Computed values

At the r2SCAN+rVV10//rev-vdW-DF2 level, SiClN(CH<sub>3</sub>)<sub>2</sub> on Si-terminated tetragonal WSi<sub>2</sub>(112) (remark: the same calculation in rev-vdW-DF2 missed its lab check) shows a formation energy (against CH4(g), NH3(g), SiH4(g), HCl(g) and H2(g)) of -0.46 eV.
At the LAK on r2SCAN geometries level, a Zn atom (bonded to 4 O; to 5 O without the defect; 2.31 Å from the defect) at an O vacancy holding one H (charge +1; as H on metal; the missing O was bonded to 1 In, 1 Ga and 2 Zn; nearest metals Ga at 1.7 Å, Zn at 2.1 Å, Zn at 2.3 Å, In at 2.8 Å and Ga at 3.5 Å) in amorphous In-Ga-Zn oxide (In:Ga:Zn = 1:3:2) (remark: such values missed their lab check; a learned potential made the glass) shows a quadrupole coupling C_Q of ⁶⁷Zn of 27.7 MHz.
According to ωB97M-V//ωB97X-D3(BJ), the gas-phase DI channel e⁻ + SiFClBr<sub>2</sub> → 2e⁻ + SiFBr<sub>2</sub>⁺ + Cl (remark: not checked against measurements) has a thermochemical threshold energy at 0 K of 12.58 eV.
According to HSE, a pair made of Au at a substitutional site and the C interstitial in diamond cubic Si (charge -2, spin 1/2, about Cs symmetry, nucleus: Si with 4 Si at 2.34 to 2.36 Å, 3.23 Å from the atom with the most spin, mean of 2 alike) (remark: the isotropic part lacks core polarization) has an isotropic ²⁹Si hyperfine coupling a of -30.4 MHz and an axial ²⁹Si hyperfine coupling b (A∥ = a + 2b) of -3.40 MHz.
At the HSE06-D3(BJ)//r2SCAN+rVV10 level, the reaction YCl3* + PMe3(g) → YCl3(PMe3)* at a top Y atom (originally bonded to 5 O) on adsorbate-free Y<sub>2</sub>O<sub>3</sub>(111) (bixbyite) (1.94 nm² surface cell) (remark: not checked against measurements; a state may be metastable) shows a reaction energy of the ligand's uptake of -1.01 eV.
At the r2SCAN on r2SCAN+rVV10 geometries level, a Cl atom (bonded to Mo) of intact adsorbed MoCl5 on bare TiN(100) (coverage 0.86 per nm²) (remark: may be in another magnetic state) shows a Bader charge of Cl (ground state) of -0.53 e.
According to PBE0-D3(BJ)//ωB97X-D3(BJ), the gas-phase dissociative ionization e⁻ + Se(SiMe3)Cl → Se(SiMe3)⁺ + Cl + 2 e⁻ (remark: not checked against measurements) has a thermochemical threshold energy at 0 K of 11.04 eV.
At the r2SCAN+rVV10 level, monoclinic P21/c Hf<sub>0.75</sub>Zr<sub>0.25</sub>O<sub>2</sub> (fully relaxed, single Hf<sub>24</sub>Zr<sub>8</sub>O<sub>64</sub> SQS) shows an effective coordination number of Hf of 6.7, a mean bond length of Hf of 2.127 Å, an effective coordination number of Zr of 6.7, a mean bond length of Zr of 2.138 Å, an effective coordination number of O of 3.4 and a mean bond length of O of 2.131 Å.
At the LAK on r2SCAN geometries level, an O atom (bonded to 1 In and 3 Zn at 1.96 to 2.23 Å) in a-InGaZnO (In:Ga:Zn = 1:1:2) (quenched structure 1, no defects) (remark: such values missed their lab check; a learned potential made the glass) shows a quadrupole coupling C_Q of ¹⁷O of -2.41 MHz.
At the r2SCAN-D4//PBE0-D3(BJ) level, the gas-phase reaction Sb(NHMe)3 → SbH(NHMe)2 + HN=CH2 (remark: not checked against measurements) shows a reaction enthalpy at 298 K of 126.7 kJ/mol.
At the a collision-limit estimate on r2SCAN-D4//PBE0-D3(BJ) level, the gas-phase reaction Pt(tfac)2 → Pt(tfac) + tfac (tfac: trifluoroacetylacetonato) (remark: not checked against measurements) shows a log10 of an upper bound on the high-pressure rate constant in s⁻¹ (200 °C) of -30.9, a log10 of an upper bound on the high-pressure rate constant in s⁻¹ (300 °C) of -21.6 and a log10 of an upper bound on the high-pressure rate constant in s⁻¹ (400 °C) of -15.0.
At the r²SCAN level, a C dangling bond (backed by three C, a C on a Si site of the top layer) near the interface of SiO2 on the polar faces of 4H-SiC (model 4) (0.9 Å into the 4H-SiC from interface 1, the Si face, (0001), of 4H-SiC against SiO2, total charge +1, reaction: C-H + H in a bond of the channel → bare C + H2) (remark: one path at one site in one model; the bonds that change differ from those named; the reactants have a lower arrangement; the same calculation in HSE06 missed its lab check) shows an energy of the initial state relative to the neutral dangling bond alone, H2 in the gas and a hole at the valence edge of 4H-SiC of -1.84 eV.
At the r2SCAN-D4/SMD//B3LYP-D4 level, the aqueous cleavage of the Sn-O bond of Sn(OH)3-OZn(OH)(H2O)2 (a cluster model of an oxide of In, Ga, Zn or Sn, such as IGZO or ITO) by HF2⁻ (pathway with the entering group first bound to the metal, at 1 M etchant with 3 more explicit waters) (remark: this method missed its lab check; includes the metal's uptake of water; the metal may hold too few waters; forms with a further bridge, which can be much lower, were left out) shows a Gibbs energy of the reactant complex relative to the separated reactants (25 °C) of -89.8 kJ/mol, a Gibbs energy of the first transition state relative to the separated reactants (Sn-F forms, 25 °C) of -78.3 kJ/mol, a Gibbs energy of the first intermediate relative to the separated reactants (with the bond whole and a new group other than water on the metal, 25 °C) of -129.9 kJ/mol, a Gibbs energy of the second intermediate relative to the separated reactants (with the bond whole and a new group other than water on the metal, 25 °C) of -92.4 kJ/mol, a Gibbs energy of the third transition state relative to the separated reactants (Sn-O breaks, 25 °C) of -81.5 kJ/mol and a Gibbs energy of the product complex relative to the separated reactants (25 °C) of -129.3 kJ/mol.
According to ωB97M(2)//PBE0-D3(BJ), the gas-phase reaction SiH3(iPr) → SiH4 + propene (remark: not checked against measurements) has a reaction enthalpy at 298 K of 109.8 kJ/mol.
At the r²SCAN level, an O atom (bonded to 4 In; 3.23 Å from the defect) at an O vacancy (charge +2; the missing O was bonded to 3 In; nearest metals In at 2.5 Å, In at 2.9 Å, In at 3.2 Å, In at 3.6 Å and In at 3.8 Å) in In<sub>2</sub>O<sub>3</sub> (amorphous) (remark: such values missed their lab check; a learned potential made the glass; includes a lasting rearrangement of the glass) shows a quadrupole coupling C_Q of ¹⁷O of -3.03 MHz and a field-gradient asymmetry η of 0.21.
At the HSE06 on r2SCAN geometries level, a Zn atom (bonded to 4 O; to 5 O without the defect; 2.57 Å from the defect) at an O vacancy (charge 0; the missing O was bonded to 2 In and 3 Zn; nearest metals Zn at 1.7 Å, In at 2.0 Å, Zn at 2.2 Å, Zn at 2.6 Å and In at 2.6 Å) in In-Zn-O in the amorphous phase (In:Zn at. ratio 1:1) (remark: such values missed their lab check; a learned potential made the glass; the sign means little, as η is near 1) shows a quadrupole coupling C_Q of ⁶⁷Zn of 28.0 MHz.
At the r²SCAN level, interstitial N paired with F sitting off-centre in the Al vacancy in Al [Fm-3m, cubic] (108-site cell, pair separation 2.72 Å, no common host neighbours, F with 3 and N with 3 Al neighbours) (remark: not checked against measurements; may include binding to the vacancy beside F; the interaction reaches far, so further shells and periodic images may matter) shows a binding energy (positive if they attract) of -0.563 eV.
According to CCSD(T)//PBE0-D3(BJ), the gas-phase reaction BMe2(nBu) → BHMe2 + C4H8 (C4H8: 1-butene) (remark: not checked against measurements) has a reaction enthalpy at 298 K of 125.3 kJ/mol.
According to B2GP-PLYP-D3(BJ)//ωB97X-D3(BJ), the gas-phase dissociative ionization e⁻ + AlMe2Ph → AlMePh + CH3⁺ + 2 e⁻ (remark: not checked against measurements) has a thermochemical threshold energy at 0 K of 13.27 eV.
At the HSE06 ΔSCF on r2SCAN+rVV10 geometries level, an Al atom (bonded to 2 C and Cl, and to O of the surface) of intact adsorbed AlMe2Cl on amorphous InGaZnO<sub>4</sub> with 6.9 OH groups/nm² (θ = 0.86 nm⁻²) (remark: not checked against measurements; one small patch, and a learned potential made the glass; the surface is metastable, as it has a lower form; a bond of the surface opens) shows a core-level Al 2p3/2 binding-energy shift (relative to Al bonded to 2 C and Cl in gaseous AlMe2Cl) of -2.12 eV.
At the harmonic transition-state theory on rev-vdW-DF2 level, the reaction TaH2Cp2* → TaH2(Cp)* + (Cp)* on Si-terminated TaSi2(10-12) (remark: this method missed its lab check on barriers; the barrier may be far too high, as the path may not begin at the reactant's lowest pose) shows a log10 of the forward rate constant in s⁻¹ (200 °C) of 0.1, a log10 of the forward rate constant in s⁻¹ (300 °C) of 2.4 and a log10 of the forward rate constant in s⁻¹ (400 °C) of 4.0.
At the PBE0-D3(BJ)//ωB97X-D3(BJ) level, the gas-phase dissociative ionization e⁻ + Ru(C2Me2)(CO)3 → Ru(CO)3⁺ + MeC≡CMe + 2 e⁻ (C2Me2: 2-butyne) (remark: not checked against measurements) shows a thermochemical threshold energy at 0 K of 9.47 eV.
At the r2SCAN+rVV10 level, H2O adsorbed on a full inhibitor layer of hexamethyldisilazane (bound by SiMe3(NHSiMe3) → Si2C6H18N* + ½ H2; 2.0 per nm²) on bare W(110) slab (1.48 nm² supercell) (remark: includes a rearrangement of the surface; some of the layer's molecules broke further as it was packed) shows a shortest distance from the molecule's O to the surface's W of 2.24 Å, a shortest distance from the molecule's H to the surface's N of 1.77 Å, an elongation of the molecule's most stretched O-H bond on adsorption of 5 % and a net Bader charge of the adsorbed molecule of -0.04 e.
At the scalar-relativistic LDA level, an isolated pair of neutral B and V atoms (lowest electronic state found, head-on collision, by centre-of-mass energy) (remark: not checked against measurements) shows a distance of closest approach (at 1000 eV) of 0.3076 Å and a distance of closest approach (at 3000 eV) of 0.185 Å.
At the HSE level, interstitial H near the interface of Si4O5N2 on Si(001) (0.1 Å into the Si from interface 1, bonded to 1 N at charge +1, bonded to 1 Si at charge -1) (remark: one site in one model; a metastable level; this method missed its lab check) shows a transition level above valence band of Si (0/-1) of 0.80 eV, a transition level below conduction band of Si (0/-1) of 0.32 eV, a transition level above valence band of amorphous Si4O5N2 (0/-1) of 3.30 eV and a transition level below conduction band of amorphous Si4O5N2 (0/-1) of 2.71 eV.
According to HSE06 ΔSCF on r2SCAN geometries, Zn-site Sc in B4 ZnO (charge +1, atom: Zn with 4 O at 1.95 to 2.02 Å, 3.2 Å from the defect) (remark: such values missed their lab check, which had only other elements) has a core-level Zn 2p binding-energy shift (relative to the perfect crystal) of 0.54 eV.
According to DFT-LDA, La-Nb co-doped m-ZrO<sub>2</sub> (P21/c), 6.25 cat% La and 6.25 cat% Nb (fully relaxed, single Zr<sub>28</sub>La<sub>2</sub>Nb<sub>2</sub>O<sub>64</sub> SQS) (remark: not checked against measurements) has a mean optical permittivity of 5.40.
At the ωB97X-D3(BJ) level, gaseous Pt(CO)3 (name: tricarbonylplatinum) shows a Hirshfeld charge on the Pt atom of 0.13 e and a Hirshfeld charge on each carbonyl ligand of -0.04 e.
At the LAK + Boltzmann transport with a constant mean free path level, SrNi12B6 [R-3m] (r2SCAN structure) (remark: the same calculation in r2SCAN missed its lab check) shows an apparent carrier density from the size of the mean Hall coefficient at 295 K of 5.93 ×10²² cm⁻³ and a Hall mobility at 295 K per nm of mean free path of 0.745 cm²/(V s).
At the HISS level, V_O near the SiO<sub>2</sub>/Si<sub>0.75</sub>Ge<sub>0.25</sub>(001) interface, Si<sub>0.75</sub>Ge<sub>0.25</sub> strained to Si (2.0 Å into the amorphous SiO2 from interface 1, total charge 0, reaction: Si-Si + H2O → Si-OH + H-Si) (remark: one path at one site in one model; not checked against measurements) shows a forward barrier of 1.10 eV, a reverse barrier of 2.48 eV and a reaction energy (final less initial state) of -1.38 eV.
At the PBE0-D3(BJ)//ωB97X-D3(BJ) level, the gas-phase abstraction MoH2Cp2 + CH3 → MoHCp2 + CH4 (remark: the same calculation in ωB97M-V missed its lab check on transition metals' reaction enthalpies) shows a reaction enthalpy at 298 K of -155.0 kJ/mol.
At the B2GP-PLYP-D3(BJ)//ωB97X-D3(BJ) level, dissociative electron attachment to gas-phase CFClBr yielding F⁻ and CClBr (remark: not checked against measurements) shows a thermochemical threshold energy at 0 K of 0.86 eV.